[DD-PBE0 on r2SCAN geometries] excess Zn atom in non-crystalline WO3, εF = Eg/2, referenced to the VBM (remark: not checked against measurements; a learned potential made the glass): thermodynamically stable charge state = 2 e
[HSE06 on r2SCAN geometries] Si (space group Fd-3m), interstitial Ar at the 90° Shockley partial, Burgers vector 1/6⟨112⟩, line along ⟨110⟩, glide plane (111), core structure: glide set, with the double-period reconstruction, one defect per 15.4 Å of line (remark: not checked against measurements): lowest-formation-energy charge state in the dislocation core, EF at midgap = 0.00 e, equilibrium charge state q in the bulk for EF = E_VBM + Eg/2 = 0.00 e, charge transition level ε(+2/+1) in the bulk, relative to the VBM = 0.14 eV, charge transition level ε(+1/0) in the bulk, relative to the VBM = 0.29 eV
[r2SCAN+rVV10 on r2SCAN geometries] excess Ni atom in non-crystalline HfAl2O5, εF = Eg/2, referenced to the VBM (remark: not checked against measurements; a learned potential made the glass): thermodynamically stable charge state = 2 e
[HSE06 on r2SCAN geometries] GaAs (space group F-43m), Si substituting for Ga at an undissociated screw dislocation, Burgers vector 1/2⟨110⟩, line along ⟨110⟩, core structure: glide set, reconstructed with a double period, one defect per 16.0 Å of line (remark: not checked against measurements): lowest-formation-energy charge state in the dislocation core, EF at midgap = 0.00 e, equilibrium charge state q in the bulk for EF = E_VBM + Eg/2 = 1 e, charge transition level ε(+1/0) at the dislocation core, relative to the bulk VBM = 0.65 eV, charge transition level ε(0/-1) at the dislocation core, relative to the bulk VBM = 0.88 eV
[HSE06 on r2SCAN geometries] excess Mg atom in non-crystalline Ta3N5, εF = Eg/2, referenced to the VBM (remark: not checked against measurements; a learned potential made the glass): thermodynamically stable charge state = 2 e
[HSE06 on r2SCAN geometries] SiC (space group P63mc), Ge on Si's site at the Si core of the Frank partial of vacancy type, 4H polytype, Burgers vector 1/4[0001], line along ⟨11-20⟩, fault plane (0001), lowest core structure found, one defect per 12.3 Å of line (remark: not checked against measurements): lowest-formation-energy charge state in the dislocation core, EF at midgap = 0.00 e, equilibrium charge state q in the bulk for EF = E_VBM + Eg/2 = 0.00 e, charge transition level ε(+2/0) at the dislocation core, relative to the bulk VBM = 0.70 eV
[HSE06 on r2SCAN geometries] extra tin atom in porous organosilicate glass (SiCOH) with a 2:3 methyl-to-Si ratio, εF = Eg/2, referenced to the VBM (remark: not checked against measurements; the glass is a bond-switching model; a higher charge may be more stable; no lower charge was tried): thermodynamically stable charge state = 1 e
[PBEsol on r2SCAN geometries] excess Zn atom in non-crystalline Nb2O5, εF = Eg/2, referenced to the VBM (remark: not checked against measurements; a learned potential made the glass): thermodynamically stable charge state = 2 e